Computed values

Q: What does r2SCAN meta-GGA give for AlN in P63mc (wurtzite structure, in compression along [0001], other stresses relaxed)?
A: The lateral strain normal to both the load axis and [2-1-10] at 0.8% axial compression is 0.2 %, the lateral strain normal to both the load axis and [2-1-10] at 2% axial compression is 0.4 %, the lateral strain normal to both the load axis and [2-1-10] at 4% axial compression is 0.9 %, the lateral strain normal to both the load axis and [2-1-10] at 6% axial compression is 1.5 %, the lateral strain normal to both the load axis and [2-1-10] at 8% axial compression is 2.1 % and the lateral strain normal to both the load axis and [2-1-10] at 8.6% axial compression is 2.4 %.

Task: estimate the r2SCAN meta-GGA result for NiAl in Pm-3m (relaxed [111] tensile loading at a fixed hydrostatic pressure of 4 GPa, with the pressurized crystal as the stress and strain reference) (remark: past the first instability in r2SCAN).
Answer: ε_trans along [1-10] at ε_axial = +30% -5.9 % and ε_trans along [1-10] at ε_axial = +32.5% -6.4 %

Task: estimate the r2SCAN meta-GGA result for InP in F-43m (under a constant hydrostatic tension of 2 GPa, in tension along [111], other stresses relaxed, stress and strain counted from the hydrostatic state).
Answer: ε_trans along [1-10] at ε_axial = +15% -1.5 %, ε_trans along [1-10] at ε_axial = +16.2% -1.4 % and ε_trans along [1-10] at ε_axial = +17.5% -1.3 %

Q: What does r2SCAN meta-GGA give for Rh in Fm-3m (uniaxial tension along [100] superimposed on a constant hydrostatic tensile stress of 2 GPa, other stress components relaxed, stress and strain relative to the hydrostatic state) (remark: run without spin, though a magnetic state lies lower at the highest stress; past the first instability in r2SCAN)?
A: The transverse strain ε⊥ orthogonal to [010] and the load under an applied tensile strain of 12.5% is -3.0 %, the transverse strain ε⊥ orthogonal to [010] and the load under an applied tensile strain of 15% is -3.5 %, the transverse strain ε⊥ orthogonal to [010] and the load under an applied tensile strain of 17.5% is -4.1 %, the transverse strain ε⊥ orthogonal to [010] and the load under an applied tensile strain of 20% is -4.7 %, the transverse strain ε⊥ orthogonal to [010] and the load under an applied tensile strain of 22.5% is -5.1 % and the transverse strain ε⊥ orthogonal to [010] and the load under an applied tensile strain of 25% is -5.5 %.

Task: estimate the r2SCAN meta-GGA result for W in Im-3m (under uniaxial tension along [111], all other stress components relaxed).
Answer: ε_trans along [1-10] at ε_axial = +15% -3.9 %, ε_trans along [1-10] at ε_axial = +17.5% -4.4 %, ε_trans along [1-10] at ε_axial = +20% -4.9 %, ε_trans along [1-10] at ε_axial = +22.5% -5.3 %, ε_trans along [1-10] at ε_axial = +25% -5.8 % and ε_trans along [1-10] at ε_axial = +27.5% -6.4 %

Q: What does r2SCAN meta-GGA give for C in Fd-3m (relaxed [111] tensile loading at a fixed hydrostatic pressure of 8 GPa, with the pressurized crystal as the stress and strain reference)?
A: The ε_trans along [1-10] at ε_axial = +1% is -0.1 %, the ε_trans along [1-10] at ε_axial = +2.5% is -0.1 %, the ε_trans along [1-10] at ε_axial = +5% is -0.2 %, the ε_trans along [1-10] at ε_axial = +7.5% is -0.3 %, the ε_trans along [1-10] at ε_axial = +10% is -0.4 % and the ε_trans along [1-10] at ε_axial = +12.5% is -0.5 %.

Task: estimate the r2SCAN meta-GGA result for Ge in Fd-3m (under uniaxial tension along [221], all other stress components relaxed).
Answer: transverse strain ε⊥ orthogonal to [1-10] and the load under an applied tensile strain of 1% -0.3 %, transverse strain ε⊥ orthogonal to [1-10] and the load under an applied tensile strain of 2.5% -0.6 %, transverse strain ε⊥ orthogonal to [1-10] and the load under an applied tensile strain of 5% -1.3 %, transverse strain ε⊥ orthogonal to [1-10] and the load under an applied tensile strain of 7.5% -1.9 %, transverse strain ε⊥ orthogonal to [1-10] and the load under an applied tensile strain of 10% -2.5 % and transverse strain ε⊥ orthogonal to [1-10] and the load under an applied tensile strain of 12.5% -3.2 %

Task: estimate the r2SCAN meta-GGA result for GaAs in F-43m (under a constant hydrostatic pressure of 8 GPa, in tension along [100], other stresses relaxed, stress and strain counted from the hydrostatic state).
Answer: transverse strain ε⊥ orthogonal to [010] and the load under an applied tensile strain of 1% -0.4 %, transverse strain ε⊥ orthogonal to [010] and the load under an applied tensile strain of 2.5% -0.9 %, transverse strain ε⊥ orthogonal to [010] and the load under an applied tensile strain of 5% -1.7 %, transverse strain ε⊥ orthogonal to [010] and the load under an applied tensile strain of 7.5% -2.4 %, transverse strain ε⊥ orthogonal to [010] and the load under an applied tensile strain of 10% -3.1 % and transverse strain ε⊥ orthogonal to [010] and the load under an applied tensile strain of 12.5% -3.7 %